Relaxed structures from a DFT study of the etch step (*O)3SiF + HF(g) + NH3(g) → (*O)2SiF2 + *OH + NH3(g) (HF breaking the Si-O back bond, with NH3 as the proton's relay) on amorphous SiO2 with 1.4 free OH per nm²

They can include metastable forms, forms that only their symmetry keeps from distorting, and reference structures, such as a clean host or a free molecule. Many lattices were held, and may come from another functional. Learned potentials proposed many of the starting structures, and made any amorphous part.

A slab (2 F, 11 H, 1 N, 57 O and 29 Si atoms), relaxed in r2SCAN+rVV10 with the first 34 atoms held:
100
Lattice="12.0481 0 0 -0.1842 12.0409 0 0 0 25" pbc="T T F"
H 6.495 8.504 6
H 1.397 2.37 6.221
H 5.891 4.253 6.189
H 11.44 11.547 6.235
O 0.269 11.591 6.618
O 0.771 2.226 6.933
O 8.161 3.645 7.092
H 10.633 4.226 7.212
Si 6.606 3.958 7.436
Si 6.571 8.685 7.449
Si 0.771 0.764 7.654
O 7.192 10.182 7.744
H 2.94 4.14 7.884
Si 9.444 3.98 8.027
O 5.941 2.668 8.148
O 7.549 7.546 8.092
O 5.076 8.57 8.086
O 2.237 0.405 8.21
O 6.488 5.182 8.481
O 9.145 0.083 8.704
O 11.695 0.874 8.784
O 9.067 5.368 8.81
O 3.884 10.753 8.875
O 9.703 2.679 8.951
Si 7.654 6.183 8.968
Si 7.948 10.878 9.001
Si 3.326 0.06 9.347
Si 10.2 1.178 9.301
Si 4.285 9.267 9.312
O 8.806 9.659 9.647
O 2.968 8.441 9.835
O 6.863 11.426 10.101
O 5.329 9.28 10.562
O 2.308 11.819 10.685
Si 3.073 4.285 9.364
O 3.167 5.879 9.511
O 4.482 1.129 9.642
Si 5.382 2.449 9.63
O 4.438 3.683 10.037
O 1.844 3.637 10.212
O 6.718 2.327 10.548
O 7.333 6.381 10.545
Si 2.878 7.025 10.589
O 10.364 1.062 10.878
O 1.417 6.762 11.218
Si 9.111 9.462 11.252
O 9.132 3.192 11.629
O 10.547 10.089 11.622
O 11.809 3.173 11.721
Si 1.376 3.341 11.75
O 4.097 7.108 11.668
O 8.974 7.934 11.717
Si 7.044 11.538 11.704
Si 7.708 2.467 11.788
Si 10.491 2.297 11.934
Si 7.688 6.981 12.011
Si 5.023 8.419 11.953
Si 1.984 0.3 12.145
O 7.971 10.29 12.086
O 8.148 0.852 12.208
O 2.059 1.937 12.24
O 0.248 11.928 12.401
O 6.431 7.888 12.534
O 5.739 11.836 12.608
O 1.725 4.642 12.682
Si 1.122 6.184 12.719
Si 11.276 10.77 12.905
O 6.895 3.039 13.019
O 4.239 9.374 12.986
O 7.943 5.842 13.127
O 11.626 6.174 13.153
O 10.367 1.589 13.349
O 2.743 11.624 13.256
O 1.828 7.34 13.647
O 0.168 9.649 13.584
Si 9.118 0.584 13.897
O 10.034 11.302 13.911
Si 3.516 10.404 14.008
F 9.999 7.691 14.236
Si 6.156 0.004 14.267
Si 1.107 8.597 14.423
O 7.567 11.638 14.419
Si 7.204 2.688 14.586
Si 8.178 5.566 14.736
Si 11.081 6.485 14.696
O 8.573 1.863 14.835
O 6.02 1.546 14.853
O 2.405 9.546 14.875
O 4.761 11.108 14.86
O 9.744 5.507 15.083
O 7.375 4.179 15.211
H 9.641 10.08 15.229
O 0.008 7.89 15.402
F 0.026 5.5 15.529
O 7.536 6.802 15.606
H 6.581 6.904 15.566
H 8.986 8.69 15.9
H 10.643 8.919 15.913
N 9.715 9.402 16.015
H 9.624 9.881 16.905

A slab (2 F, 11 H, 1 N, 57 O and 29 Si atoms), relaxed in r2SCAN+rVV10 with the first 34 atoms held:
100
Lattice="12.0481 0 0 -0.1842 12.0409 0 0 0 25" pbc="T T F"
H 6.495 8.504 6
H 1.397 2.37 6.221
H 5.891 4.253 6.189
H 11.44 11.547 6.235
O 0.269 11.591 6.618
O 0.771 2.226 6.933
O 8.161 3.645 7.092
H 10.633 4.226 7.212
Si 6.606 3.958 7.436
Si 6.571 8.685 7.449
Si 0.771 0.764 7.654
O 7.192 10.182 7.744
H 2.94 4.14 7.884
Si 9.444 3.98 8.027
O 5.941 2.668 8.148
O 7.549 7.546 8.092
O 5.076 8.57 8.086
O 2.237 0.405 8.21
O 6.488 5.182 8.481
O 9.145 0.083 8.704
O 11.695 0.874 8.784
O 9.067 5.368 8.81
O 3.884 10.753 8.875
O 9.703 2.679 8.951
Si 7.654 6.183 8.968
Si 7.948 10.878 9.001
Si 3.326 0.06 9.347
Si 10.2 1.178 9.301
Si 4.285 9.267 9.312
O 8.806 9.659 9.647
O 2.968 8.441 9.835
O 6.863 11.426 10.101
O 5.329 9.28 10.562
O 2.308 11.819 10.685
Si 3.036 4.289 9.376
O 4.469 1.142 9.64
Si 5.366 2.464 9.625
O 3.048 5.88 9.581
O 4.419 3.703 10.024
O 1.817 3.621 10.226
O 6.703 2.349 10.534
O 7.314 6.419 10.53
Si 2.843 7.056 10.646
O 10.388 1.075 10.881
Si 9.127 9.451 11.265
O 1.41 6.882 11.379
O 9.109 3.198 11.62
O 11.775 3.215 11.746
O 4.09 7.114 11.691
O 10.571 10.028 11.686
Si 7.063 11.535 11.699
Si 7.695 2.448 11.774
Si 1.343 3.351 11.766
O 8.969 7.92 11.777
Si 10.47 2.309 11.94
Si 5.015 8.436 11.944
Si 7.635 7.006 12.001
O 7.988 10.288 12.078
Si 1.992 0.292 12.156
O 8.151 0.853 12.168
O 1.993 1.934 12.249
O 6.421 7.939 12.532
O 0.304 11.811 12.472
O 5.752 11.811 12.596
O 1.711 4.661 12.701
Si 1.067 6.189 12.816
O 4.22 9.422 12.906
O 6.869 2.996 13.008
Si 11.273 10.71 13.002
O 7.777 5.822 13.088
O 11.527 5.937 13.113
O 2.841 11.72 13.243
O 10.35 1.623 13.365
O 0.06 9.557 13.772
Si 9.139 0.578 13.934
O 1.555 7.28 13.924
O 10.047 11.331 13.928
Si 3.581 10.461 13.957
Si 6 11.993 14.251
O 7.592 11.639 14.393
Si 7.116 2.604 14.575
Si 10.81 5.965 14.561
O 9.531 5.013 14.736
Si 7.948 5.389 14.654
Si 1.154 8.715 14.665
O 5.961 1.474 14.841
O 8.53 1.869 14.838
F 10.299 7.441 14.805
O 2.509 9.619 14.806
O 4.828 11.049 14.856
O 7.105 4.094 15.22
O 7.565 6.641 15.605
F 11.854 5.544 15.655
H 9.951 10.046 15.845
O 0.58 8.415 16.118
H 6.854 6.512 16.236
H 11.756 8.853 16.379
N 10.252 9.562 16.687
H 9.579 8.82 16.846
H 10.177 10.216 17.459

A slab (2 F, 11 H, 1 N, 57 O and 29 Si atoms), relaxed in r2SCAN+rVV10 with the first 34 atoms held:
100
Lattice="12.0481 0 0 -0.1842 12.0409 0 0 0 25" pbc="T T F"
H 6.495 8.504 6
H 1.397 2.37 6.221
H 5.891 4.253 6.189
H 11.44 11.547 6.235
O 0.269 11.591 6.618
O 0.771 2.226 6.933
O 8.161 3.645 7.092
H 10.633 4.226 7.212
Si 6.606 3.958 7.436
Si 6.571 8.685 7.449
Si 0.771 0.764 7.654
O 7.192 10.182 7.744
H 2.94 4.14 7.884
Si 9.444 3.98 8.027
O 5.941 2.668 8.148
O 7.549 7.546 8.092
O 5.076 8.57 8.086
O 2.237 0.405 8.21
O 6.488 5.182 8.481
O 9.145 0.083 8.704
O 11.695 0.874 8.784
O 9.067 5.368 8.81
O 3.884 10.753 8.875
O 9.703 2.679 8.951
Si 7.654 6.183 8.968
Si 7.948 10.878 9.001
Si 3.326 0.06 9.347
Si 10.2 1.178 9.301
Si 4.285 9.267 9.312
O 8.806 9.659 9.647
O 2.968 8.441 9.835
O 6.863 11.426 10.101
O 5.329 9.28 10.562
O 2.308 11.819 10.685
Si 3.07 4.282 9.36
O 3.15 5.877 9.516
O 4.48 1.133 9.641
Si 5.381 2.455 9.633
O 4.435 3.691 10.033
O 1.843 3.616 10.198
O 7.365 6.406 10.545
O 6.701 2.365 10.573
Si 2.873 7.028 10.588
O 10.384 1.058 10.877
O 1.398 6.753 11.21
Si 9.106 9.492 11.259
O 9.153 3.204 11.586
O 10.546 10.11 11.617
O 11.819 3.178 11.725
Si 1.387 3.313 11.735
O 4.082 7.114 11.674
Si 7.041 11.57 11.704
Si 7.728 2.485 11.787
O 8.995 7.97 11.781
Si 10.496 2.298 11.922
Si 7.695 7.013 12.01
Si 5.014 8.428 11.962
O 7.957 10.311 12.083
Si 1.988 0.276 12.156
O 8.15 0.876 12.186
O 2.059 1.917 12.24
O 0.261 11.893 12.432
O 6.428 7.894 12.522
O 5.724 11.896 12.587
O 1.761 4.619 12.662
Si 1.161 6.15 12.704
Si 11.254 10.763 12.931
O 4.22 9.406 12.956
O 6.992 3.087 13.053
O 7.998 5.885 13.127
O 10.354 1.623 13.348
O 11.681 6.067 13.265
O 2.74 11.614 13.271
O 1.843 7.32 13.625
O 0.097 9.577 13.59
Si 9.149 0.572 13.931
O 10.034 11.319 13.902
Si 3.52 10.393 14.026
Si 6.139 0.069 14.245
Si 1.093 8.569 14.388
O 7.542 11.663 14.385
Si 7.314 2.718 14.614
Si 8.174 5.704 14.749
O 4.75 11.168 14.847
O 6.071 1.613 14.851
O 8.628 1.825 14.913
Si 11.331 6.295 14.853
O 2.364 9.531 14.853
O 9.757 6.016 15.083
O 7.62 4.206 15.218
O -0.018 7.726 15.312
H 6.466 7.111 15.422
F 5.228 8.255 15.481
O 7.388 6.815 15.592
F 0.04 5.185 15.686
H 7.493 10.15 15.792
H 5.959 8.901 15.933
N 7.041 9.549 16.481
H 7.684 8.801 16.725
H 6.841 10.101 17.307

A slab (2 F, 11 H, 1 N, 57 O and 29 Si atoms), relaxed in r2SCAN+rVV10 with the first 34 atoms held:
100
Lattice="12.0481 0 0 -0.1842 12.0409 0 0 0 25" pbc="T T F"
H 6.495 8.504 6
H 1.397 2.37 6.221
H 5.891 4.253 6.189
H 11.44 11.547 6.235
O 0.269 11.591 6.618
O 0.771 2.226 6.933
O 8.161 3.645 7.092
H 10.633 4.226 7.212
Si 6.606 3.958 7.436
Si 6.571 8.685 7.449
Si 0.771 0.764 7.654
O 7.192 10.182 7.744
H 2.94 4.14 7.884
Si 9.444 3.98 8.027
O 5.941 2.668 8.148
O 7.549 7.546 8.092
O 5.076 8.57 8.086
O 2.237 0.405 8.21
O 6.488 5.182 8.481
O 9.145 0.083 8.704
O 11.695 0.874 8.784
O 9.067 5.368 8.81
O 3.884 10.753 8.875
O 9.703 2.679 8.951
Si 7.654 6.183 8.968
Si 7.948 10.878 9.001
Si 3.326 0.06 9.347
Si 10.2 1.178 9.301
Si 4.285 9.267 9.312
O 8.806 9.659 9.647
O 2.968 8.441 9.835
O 6.863 11.426 10.101
O 5.329 9.28 10.562
O 2.308 11.819 10.685
Si 3.066 4.283 9.36
O 3.137 5.877 9.521
O 4.478 1.135 9.642
Si 5.38 2.457 9.634
O 4.432 3.693 10.031
O 1.839 3.616 10.199
O 7.369 6.406 10.544
O 6.696 2.367 10.579
Si 2.87 7.031 10.593
O 10.384 1.056 10.876
O 1.397 6.767 11.227
Si 9.113 9.484 11.255
O 9.147 3.2 11.592
O 10.558 10.099 11.608
O 11.814 3.178 11.723
Si 1.381 3.315 11.735
O 4.082 7.115 11.674
Si 7.046 11.564 11.707
Si 7.721 2.482 11.797
O 9.004 7.964 11.781
Si 10.492 2.296 11.922
Si 7.702 7.003 12.014
Si 5.024 8.422 11.959
O 7.972 10.309 12.079
Si 1.992 0.283 12.152
O 8.151 0.872 12.185
O 2.06 1.922 12.24
O 0.268 11.897 12.423
O 6.438 7.894 12.51
O 5.74 11.867 12.611
O 1.75 4.621 12.665
Si 1.154 6.152 12.714
Si 11.264 10.765 12.915
O 4.24 9.376 12.992
O 6.985 3.073 13.067
O 8.008 5.868 13.117
O 10.364 1.612 13.344
O 11.673 6.08 13.273
O 2.75 11.616 13.261
O 1.84 7.31 13.65
O 0.111 9.587 13.587
Si 9.154 0.566 13.93
O 10.051 11.313 13.894
Si 3.529 10.405 14.02
Si 6.173 0.036 14.274
Si 1.098 8.575 14.388
O 7.578 11.641 14.394
Si 7.324 2.707 14.627
Si 8.145 5.712 14.749
O 6.095 1.584 14.868
O 8.645 1.818 14.913
Si 11.309 6.312 14.858
O 2.377 9.53 14.852
O 4.763 11.141 14.857
O 9.735 6.062 15.089
O 7.644 4.194 15.22
O -0.044 7.759 15.311
O 7.209 6.799 15.438
H 8.861 9.932 15.608
F 0.028 5.215 15.698
H 10.216 9.127 16.074
H 7.422 7.172 16.331
N 9.357 9.554 16.414
H 9.62 10.342 16.998
H 8.563 8.632 17.127
F 7.961 7.924 17.609

A slab (2 F, 11 H, 1 N, 57 O and 29 Si atoms), relaxed in r2SCAN+rVV10 with the first 34 atoms held:
100
Lattice="12.0481 0 0 -0.1842 12.0409 0 0 0 25" pbc="T T F"
H 6.495 8.504 6
H 1.397 2.37 6.221
H 5.891 4.253 6.189
H 11.44 11.547 6.235
O 0.269 11.591 6.618
O 0.771 2.226 6.933
O 8.161 3.645 7.092
H 10.633 4.226 7.212
Si 6.606 3.958 7.436
Si 6.571 8.685 7.449
Si 0.771 0.764 7.654
O 7.192 10.182 7.744
H 2.94 4.14 7.884
Si 9.444 3.98 8.027
O 5.941 2.668 8.148
O 7.549 7.546 8.092
O 5.076 8.57 8.086
O 2.237 0.405 8.21
O 6.488 5.182 8.481
O 9.145 0.083 8.704
O 11.695 0.874 8.784
O 9.067 5.368 8.81
O 3.884 10.753 8.875
O 9.703 2.679 8.951
Si 7.654 6.183 8.968
Si 7.948 10.878 9.001
Si 3.326 0.06 9.347
Si 10.2 1.178 9.301
Si 4.285 9.267 9.312
O 8.806 9.659 9.647
O 2.968 8.441 9.835
O 6.863 11.426 10.101
O 5.329 9.28 10.562
O 2.308 11.819 10.685
Si 3.076 4.292 9.365
O 3.162 5.885 9.517
O 4.48 1.131 9.641
Si 5.381 2.45 9.63
O 4.443 3.689 10.036
O 1.851 3.643 10.216
O 7.328 6.38 10.543
O 6.713 2.321 10.555
Si 2.863 7.029 10.597
O 10.365 1.061 10.878
O 1.399 6.759 11.222
Si 9.117 9.463 11.253
O 9.135 3.196 11.607
O 10.555 10.074 11.631
O 11.806 3.19 11.694
O 4.088 7.113 11.672
O 8.97 7.935 11.722
Si 7.048 11.542 11.702
Si 7.717 2.465 11.782
Si 1.373 3.352 11.751
Si 10.498 2.307 11.919
Si 7.683 6.983 12.003
Si 5.019 8.421 11.953
Si 1.976 0.302 12.144
O 7.967 10.287 12.088
O 8.158 0.85 12.213
O 2.046 1.941 12.239
O 0.247 11.921 12.404
O 6.429 7.889 12.534
O 5.737 11.858 12.594
O 1.703 4.652 12.691
Si 1.112 6.204 12.74
Si 11.283 10.754 12.923
O 6.925 3.043 13.025
O 4.255 9.39 12.985
O 7.951 5.848 13.122
O 11.63 6.212 13.235
O 10.375 1.626 13.346
O 2.751 11.637 13.252
O 1.872 7.361 13.623
O 0.203 9.646 13.581
Si 9.157 0.585 13.884
O 10.03 11.313 13.882
Si 3.518 10.414 14.003
Si 6.139 0.025 14.25
F 10.095 7.885 14.263
Si 1.139 8.6 14.432
O 7.547 11.626 14.412
Si 7.234 2.676 14.586
Si 8.128 5.594 14.738
O 6.027 1.559 14.847
O 8.583 1.827 14.847
Si 11.111 6.594 14.784
O 2.432 9.555 14.883
O 4.765 11.12 14.856
H 9.222 8.912 15.132
H 8.012 10.114 15.117
O 7.422 4.161 15.218
O 9.656 5.758 15.162
O 0.113 7.85 15.427
O 7.23 6.733 15.539
F 11.951 5.48 15.623
H 6.292 6.527 15.606
N 8.388 9.289 15.633
H 7.724 8.496 15.669
H 8.649 9.567 16.575

A slab (2 F, 11 H, 1 N, 57 O and 29 Si atoms), relaxed in r2SCAN+rVV10 with the first 34 atoms held:
100
Lattice="12.0481 0 0 -0.1842 12.0409 0 0 0 25" pbc="T T F"
H 6.495 8.504 6
H 1.397 2.37 6.221
H 5.891 4.253 6.189
H 11.44 11.547 6.235
O 0.269 11.591 6.618
O 0.771 2.226 6.933
O 8.161 3.645 7.092
H 10.633 4.226 7.212
Si 6.606 3.958 7.436
Si 6.571 8.685 7.449
Si 0.771 0.764 7.654
O 7.192 10.182 7.744
H 2.94 4.14 7.884
Si 9.444 3.98 8.027
O 5.941 2.668 8.148
O 7.549 7.546 8.092
O 5.076 8.57 8.086
O 2.237 0.405 8.21
O 6.488 5.182 8.481
O 9.145 0.083 8.704
O 11.695 0.874 8.784
O 9.067 5.368 8.81
O 3.884 10.753 8.875
O 9.703 2.679 8.951
Si 7.654 6.183 8.968
Si 7.948 10.878 9.001
Si 3.326 0.06 9.347
Si 10.2 1.178 9.301
Si 4.285 9.267 9.312
O 8.806 9.659 9.647
O 2.968 8.441 9.835
O 6.863 11.426 10.101
O 5.329 9.28 10.562
O 2.308 11.819 10.685
Si 2.974 4.313 9.338
O 3.074 5.904 9.518
Si 5.334 2.52 9.64
O 4.483 1.148 9.656
O 4.314 3.706 9.994
O 1.727 3.679 10.17
O 7.375 6.418 10.549
Si 2.868 7.048 10.608
O 6.541 2.743 10.691
O 10.491 1.125 10.867
O 1.406 6.819 11.279
Si 9.102 9.512 11.261
O 9.142 3.297 11.516
O 8.112 0.961 11.661
Si 7.726 2.517 11.746
Si 1.354 3.36 11.723
O 4.091 7.134 11.683
O 10.491 10.177 11.739
Si 7.077 11.629 11.727
O 11.79 3.277 11.798
O 9.007 7.985 11.816
Si 10.458 2.386 11.867
Si 7.709 7.006 12.009
Si 5.025 8.453 11.969
Si 1.99 0.326 12.122
O 7.932 10.28 12.079
O 2.052 1.964 12.187
O 0.265 11.955 12.385
O 6.437 7.881 12.548
O 1.799 4.64 12.664
Si 1.208 6.164 12.75
O 5.876 11.808 12.803
O 4.267 9.402 13.024
Si 11.364 10.797 12.967
O 8.024 5.872 13.135
O 7.296 2.875 13.239
O 2.693 11.624 13.228
O 10.308 1.715 13.307
O 11.727 6.09 13.318
O 0.225 9.556 13.48
O 1.911 7.282 13.721
H 8.21 9.492 13.93
Si 3.542 10.489 14.015
O 7.915 11.935 14.021
Si 9.503 0.648 14.229
O 10.412 11.412 14.182
Si 1.176 8.598 14.385
Si 6.185 11.986 14.529
Si 8.26 5.626 14.736
Si 7.611 2.563 14.806
Si 11.369 6.382 14.883
N 8.377 9.264 14.921
O 2.416 9.563 14.862
O 4.645 11.296 14.858
O 6.374 1.523 15.128
O 9.769 6.185 15.078
H 9.376 9.329 15.109
H 7.998 8.332 15.168
O 8.985 1.796 15.322
O 7.843 4.145 15.287
O -0.003 7.829 15.311
H 7.863 9.999 15.454
O 7.352 6.717 15.567
H 6.414 6.533 15.671
F 0.01 5.289 15.788
F 6.735 11.092 15.845

A slab (2 F, 8 H, 57 O and 29 Si atoms), relaxed in r2SCAN+rVV10 with the first 34 atoms held:
96
Lattice="12.0481 0 0 -0.1842 12.0409 0 0 0 25" pbc="T T F"
H 6.495 8.504 6
H 1.397 2.37 6.221
H 5.891 4.253 6.189
H 11.44 11.547 6.235
O 0.269 11.591 6.618
O 0.771 2.226 6.933
O 8.161 3.645 7.092
H 10.633 4.226 7.212
Si 6.606 3.958 7.436
Si 6.571 8.685 7.449
Si 0.771 0.764 7.654
O 7.192 10.182 7.744
H 2.94 4.14 7.884
Si 9.444 3.98 8.027
O 5.941 2.668 8.148
O 7.549 7.546 8.092
O 5.076 8.57 8.086
O 2.237 0.405 8.21
O 6.488 5.182 8.481
O 9.145 0.083 8.704
O 11.695 0.874 8.784
O 9.067 5.368 8.81
O 3.884 10.753 8.875
O 9.703 2.679 8.951
Si 7.654 6.183 8.968
Si 7.948 10.878 9.001
Si 3.326 0.06 9.347
Si 10.2 1.178 9.301
Si 4.285 9.267 9.312
O 8.806 9.659 9.647
O 2.968 8.441 9.835
O 6.863 11.426 10.101
O 5.329 9.28 10.562
O 2.308 11.819 10.685
Si 2.953 4.302 9.368
O 4.472 1.151 9.647
Si 5.325 2.513 9.627
O 2.974 5.891 9.584
O 4.326 3.716 9.998
O 1.729 3.645 10.228
O 7.331 6.417 10.535
O 6.584 2.619 10.629
Si 2.841 7.067 10.655
O 10.468 1.093 10.875
Si 9.122 9.485 11.291
O 1.421 6.93 11.423
O 9.131 3.246 11.544
Si 7.711 2.49 11.749
O 4.098 7.121 11.689
Si 7.089 11.598 11.677
Si 1.323 3.359 11.786
O 8.973 7.942 11.79
O 10.545 10.067 11.815
O 8.127 0.918 11.865
Si 10.432 2.319 11.929
O 11.762 3.215 11.874
Si 5.035 8.437 11.943
Si 7.655 7 12.004
O 7.974 10.319 12.083
Si 2.027 0.303 12.165
O 2.01 1.946 12.238
O 6.435 7.926 12.54
O 0.356 11.803 12.542
O 5.801 11.874 12.622
O 1.723 4.675 12.709
Si 1.118 6.211 12.849
O 4.269 9.436 12.92
O 7.807 5.824 13.108
Si 11.335 10.706 13.107
O 7.146 2.922 13.167
O 11.578 6.018 13.18
O 2.918 11.758 13.233
O 10.218 1.628 13.353
O 0.151 9.522 13.807
O 1.661 7.271 13.971
Si 3.669 10.511 13.955
Si 9.312 0.562 14.226
O 10.239 11.368 14.166
Si 6.273 0.006 14.253
O 7.705 11.702 14.313
Si 10.803 6.1 14.586
Si 7.334 2.569 14.743
Si 7.984 5.406 14.689
Si 1.285 8.726 14.674
O 9.59 5.082 14.764
F 10.242 7.566 14.78
O 2.589 9.684 14.821
O 4.923 11.085 14.855
O 6.124 1.477 14.956
O 8.706 1.792 15.198
O 7.261 4.081 15.323
H 7.702 7.506 15.417
O 7.492 6.6 15.654
F 11.83 5.83 15.762
O 0.755 8.469 16.172
H 0.593 7.566 16.454

A slab (2 F, 8 H, 57 O and 29 Si atoms), relaxed in r2SCAN+rVV10 with the first 34 atoms held:
96
Lattice="12.0481 0 0 -0.1842 12.0409 0 0 0 25" pbc="T T F"
H 6.495 8.504 6
H 1.397 2.37 6.221
H 5.891 4.253 6.189
H 11.44 11.547 6.235
O 0.269 11.591 6.618
O 0.771 2.226 6.933
O 8.161 3.645 7.092
H 10.633 4.226 7.212
Si 6.606 3.958 7.436
Si 6.571 8.685 7.449
Si 0.771 0.764 7.654
O 7.192 10.182 7.744
H 2.94 4.14 7.884
Si 9.444 3.98 8.027
O 5.941 2.668 8.148
O 7.549 7.546 8.092
O 5.076 8.57 8.086
O 2.237 0.405 8.21
O 6.488 5.182 8.481
O 9.145 0.083 8.704
O 11.695 0.874 8.784
O 9.067 5.368 8.81
O 3.884 10.753 8.875
O 9.703 2.679 8.951
Si 7.654 6.183 8.968
Si 7.948 10.878 9.001
Si 3.326 0.06 9.347
Si 10.2 1.178 9.301
Si 4.285 9.267 9.312
O 8.806 9.659 9.647
O 2.968 8.441 9.835
O 6.863 11.426 10.101
O 5.329 9.28 10.562
O 2.308 11.819 10.685
Si 3.025 4.29 9.376
O 4.465 1.146 9.639
Si 5.36 2.47 9.624
O 3.023 5.88 9.59
O 4.41 3.709 10.02
O 1.807 3.616 10.226
O 6.687 2.372 10.544
O 7.314 6.421 10.528
Si 2.839 7.06 10.651
O 10.396 1.074 10.881
Si 9.129 9.453 11.267
O 1.406 6.905 11.395
O 9.106 3.201 11.611
O 11.763 3.223 11.75
O 4.088 7.114 11.692
O 10.576 10.018 11.698
Si 7.067 11.541 11.698
Si 7.692 2.45 11.776
Si 1.331 3.349 11.765
O 8.972 7.92 11.779
Si 10.46 2.309 11.938
Si 5.019 8.434 11.943
Si 7.637 7.006 11.997
O 8.147 0.86 12.148
O 7.991 10.292 12.076
Si 1.995 0.289 12.159
O 1.978 1.931 12.25
O 6.423 7.934 12.53
O 0.321 11.783 12.49
O 5.756 11.811 12.599
O 1.695 4.666 12.696
Si 1.055 6.192 12.818
O 4.22 9.421 12.903
O 6.89 2.997 13.027
Si 11.271 10.699 13.02
O 7.785 5.813 13.075
O 11.51 5.948 13.123
O 2.861 11.732 13.24
O 10.343 1.634 13.369
O 0.044 9.529 13.797
O 10.06 11.339 13.933
Si 9.157 0.574 13.965
O 1.53 7.269 13.951
Si 3.602 10.473 13.951
Si 6.014 11.995 14.252
O 7.603 11.644 14.383
Si 7.133 2.599 14.593
Si 7.94 5.387 14.64
Si 10.866 5.845 14.6
O 9.524 4.995 14.738
Si 1.18 8.73 14.66
O 5.973 1.472 14.849
O 2.52 9.634 14.797
O 8.545 1.862 14.87
O 4.844 11.047 14.857
F 10.54 7.316 15.106
O 7.121 4.092 15.235
O 7.527 6.681 15.509
F 11.938 5.249 15.586
O 0.717 8.517 16.189
H 11.875 8.185 16.326
H 7.236 6.569 16.416
